First-principles data

LDA gives a bilayer of WSiGeN4 (N-Ge-N-W-N-Si-N from the bottom) on WSi2N4 in AbBcBbA BcCaCcB stacking (sites lettered from the bottom, anions in capitals, strained to a common lattice) (remark: not checked against measurements) a theoretical band gap of 1.2 eV.

HSE06 predicts that Si<sub>B</sub>-Si<sub>B</sub> in cubic AsB (space group F-43m, No. 216) (in its lowest form at each charge) (remark: the pair may not be bound; not checked against measurements) has a lowest principal value of the elastic dipole (positive if it expands the crystal) (charge +2, Fermi level at the valence band top) of 24.6 eV, a middle principal value of the elastic dipole (positive if it expands the crystal) (charge +2, Fermi level at the valence band top) of 26.2 eV and a highest principal value of the elastic dipole (positive if it expands the crystal) (charge +2, Fermi level at the valence band top) of 26.2 eV.

r2SCAN predicts that the 18 O atoms (those within 4 Å of the defect) at an O vacancy with one H 2.5 Å away (charge -1; as H on metal; the missing O was bonded to 3 In and 1 Zn; the metals nearest to the vacant site are In at 1.6 Å, In at 1.8 Å, Zn at 2.7 Å, In at 2.7 Å and In at 3.3 Å) in amorphous phase of In-Ga-Zn-O with 5:1:3 cation stoichiometry (remark: not checked against measurements; a learned potential made the glass; metals trap two of the electrons, and in HSE06 such forms are almost never as stable as charge +1; without the cell's charged background, about 0.2 eV higher per unit of positive charge) has a mean initial-state O 1s binding-energy shift (relative to the same atoms without the defect) of -0.15 eV.

r2SCAN+rVV10 gives the Si<sub>2</sub>H<sub>6</sub> adsorption complex on clean Al(111) (coverage 0.91 per nm², intact) (remark: some Bader basins are ill defined) a net Bader charge on the adsorbate of -0.06 e.

harmonic transition-state theory on optB88-vdW//rev-vdW-DF2 gives the surface reaction CH<sub>3</sub>OH* → CH<sub>3</sub>O* + H* on the (211) face of iridium at an initial methylcyclopentadienyl (MeCp) coverage of 1.6 nm⁻² (1.82 nm² cell) (remark: the same calculation in rev-vdW-DF2 missed its lab check on clean surfaces' barriers) a log10 of the forward rate constant in s⁻¹ (200 °C) of 9.8, a log10 of the forward rate constant in s⁻¹ (300 °C) of 10.3, a log10 of the forward rate constant in s⁻¹ (400 °C) of 10.7 and a log10 of the backward rate constant in s⁻¹ (300 °C, per site at unit coverages) of 3.3.

HSE06 on r2SCAN geometries predicts that an In atom (bonded to 6 O; 3.47 Å from the defect) at an O vacancy with one H 6.8 Å away (charge +1; as H on metal; the missing O was bonded to 2 In, 1 Ga and 1 Zn; the metals nearest to the vacant site are Zn at 1.9 Å, In at 1.9 Å, Ga at 2.3 Å, In at 2.5 Å and In at 3.4 Å) in amorphous phase of In-Ga-Zn-O with 3:2:1 cation stoichiometry (remark: such values missed their lab check, which had only other elements; a learned potential made the glass; includes a lasting rearrangement of the glass; the sign means little, as η is near 1) has a quadrupole coupling C_Q of ¹¹⁵In of 229 MHz.

r2SCAN+rVV10 gives a top Al atom (originally bonded to 3 F and 3 O) carrying 2 NH3 on fluorinated α-Al2O3(0001), with 10.2 F per nm² (in a rebuilt form of the surface, 1.37 nm² cell) (remark: a state may be metastable; the surface has many rebuilt forms, and lower ones may exist) an outward displacement of the Al atom of 0.17 Å.

r2SCAN+rVV10 predicts that the band of the skeletal bend at C bonded to Ni, O and Ru (mixed with the skeletal bend at Ni bonded to three C and three Ru; skeletal bend at Ru bonded to C, Ni and 9 Ru; the higher in wavenumber of 2 such; 2 modes per cell) at the reacting site after the step Ni(CO)4 → Ni(CO)3* + CO* on uncovered (0001) face of ruthenium (1.0 nm² cell) (remark: the product may have lower forms) has a share of the named motion in the band of 49 %.